* diamond cubic silicon [Fd-3m], point defect Cl(Si), charge +2, spin 1/2, about C2v symmetry, nucleus: Si with 3 Si at 2.31 to 2.32 Å, with the most spin, mean of 2 alike: DD-PBE0 on HSE06 geometries site spin magnetisation (Voronoi-cell integration) 0.214 electrons